DFT results

Ba3SrAu4Sn2 [C2, #5] / r²SCAN / average distance from Ba to its 15 nearest neighbors 3.723 angstrom / average distance from Sr to its 15 nearest neighbors 3.697 angstrom
(11-20)-oriented Pb3CdS2Se2 surface [R-3m, #166], 6.2 Å thin film / SCAN+rVV10 / electron affinity 4.50 eV
anatase (TiO2), point defect P_Ti, 1 out of 10 / GGA-PBEsol / energy of substitution 4.45 eV
(100)-oriented V8Cr surface [I4/mmm, #139], 4.4 Å thin film / GGA-PBEsol / average DOS within approximately ±0.2 eV of the Fermi level 0.969 states/eV per atom
Sc2TaNbGe2 [P-4m2], (001) surface, 22.1 Å film / v2-sregTM / work function Φ 2.70 eV
Sc5Si6 [P2/m, #10], point defect Zr_Sc (site 2 of 3), 1 out of 20 / r²SCAN / average DOS within approximately ±0.4 eV of the Fermi level 0.406 states/eV per atom
(10-10)-oriented Na3Sr3Sb2Bi surface [P-62m, #189], 14.2 Å thin film / HSEsol+SOC / ionization potential 2.85 eV
Pt3Au [Pmmm], (110) surface, 11.4 Å film / EAM (force field) / surface energy γ 1.09 J/m²